Computed values

Crystal & Case & Functional & Remark & Result \\
\hline
a Si vacancy near the interface of SiO2 on 4H-SiC(11-20) & 2.3 Å into the 4H-SiC from interface 1, at a site bonded to 4 C & r²SCAN & one site in one model; the defect moves or rebonds away from this site; a broken-symmetry spin state; the same calculation in HSE06 missed its lab check & effective U for charge state -1 0.41 eV \\
extra O atom at an interstitial site near the amorphous HfO$_{2}$/amorphous SiO$_{2}$ interface & 6.0 Å into the amorphous HfO2 from interface 1, bonded to 2 O at charge +2, bonded to 3 Hf at charge -2 & HISS & one site in one model; includes a wider rearrangement of the stack; the defect moves or rebonds away from this site; not converged with the cell's size; its depth differs with its charge; the same calculation in HSE06 missed its lab check & effective U for charge state 0 0.37 eV; effective U for charge state -1 -0.50 eV \\
near-interface Ga vacancy, Al$_{2}$O$_{3}$ on As-terminated (001) In$_{0.5}$Ga$_{0.5}$As & 8.3 Å into the In0.5Ga0.5As from interface 1, the upper As-terminated (001) face of In0.5Ga0.5As against Al2O3, at a site bonded to 4 As & r²SCAN & one site in one model; the defect moves or rebonds away from this site; not converged with the cell's size; a broken-symmetry spin state; the same calculation in HSE06 missed its lab check & effective U for charge state 0 -0.24 eV; effective U for charge state -1 -0.39 eV \\